Simulation summary

1. *BHCl2 → *BCl2 + *H over Mo(321): harmonic transition-state theory on RPBE//rev-vdW-DF2 (remark: a reactant or product has no intact minimum) log₁₀ of the forward rate constant k_f (s⁻¹) at 200 °C 10.4, log₁₀ of the forward rate constant k_f (s⁻¹) at 300 °C 11.0, log₁₀ of the forward rate constant k_f (s⁻¹) at 400 °C 11.4, base-10 logarithm of the reactive sticking coefficient at 300 °C 0.0
2. the reaction SiH2N(CH3)2* → N(CH3)2* + SiH2* on Si-terminated C54-TiSi2(111): harmonic transition-state theory on r²SCAN+rVV10//rev-vdW-DF2 (remark: the same calculation in rev-vdW-DF2 missed its lab check on barriers) log₁₀ of the forward rate constant k_f (s⁻¹) at 200 °C 6.3, log₁₀ of the forward rate constant k_f (s⁻¹) at 300 °C 7.6, log₁₀ of the forward rate constant k_f (s⁻¹) at 400 °C 8.6, log10 of the backward rate constant in site⁻¹ s⁻¹ at 300 °C and unit coverages 8.9
3. reaction Ru(EtCp)2* + O* → Ru(EtCp)* + cyclo[C(CH2CH3)(O)CHCHCHCH]* on Ru(0001) precovered with 5.0 O per nm², lateral cell area: 1.59 nm²: harmonic transition-state theory on rev-vdW-DF2 (remark: this method missed its lab check on clean surfaces' barriers; DFT didn't follow the whole path; may be too fast, as any rise to the separated fragments isn't counted) log10 of the site-normalized forward rate constant in s⁻¹ at unit coverages, 200 °C -10.7, log10 of the site-normalized forward rate constant in s⁻¹ at unit coverages, 300 °C -6.6, log10 of the site-normalized forward rate constant in s⁻¹ at unit coverages, 400 °C -3.8
4. surface step CH2C(O)O* + O* → CHC(O)O* + OH* on the (211) face of iridium: harmonic transition-state theory on RPBE//rev-vdW-DF2 log10 of the site-normalized forward rate constant in s⁻¹ at unit coverages, 200 °C -5.5, log10 of the site-normalized forward rate constant in s⁻¹ at unit coverages, 300 °C -2.3, log10 of the site-normalized forward rate constant in s⁻¹ at unit coverages, 400 °C 0.0, log10 of the backward rate constant in site⁻¹ s⁻¹ at 300 °C and unit coverages -0.4